DFT results

formula  space group  case  theory  distance from Ru to its nearest atom (in the bulk, charge 0) [Å]  Löwdin charge of Ru (in the bulk, charge 0) [e]  Hirshfeld moment of Ru (in the bulk, charge 0) [μB]  relaxation volume (in the bulk, charge 0) [Å³]
cubic elemental silicon  #227  interstitial Ru in the core of the full 60° dislocation, Burgers vector 1/2⟨110⟩, line along ⟨110⟩, glide plane (111), core structure: glide set, with a 5/7 ring and its core atoms paired along the line, one defect per 15.4 Å of line  DFT (r2SCAN)  2.44  0.22  0.96  2.2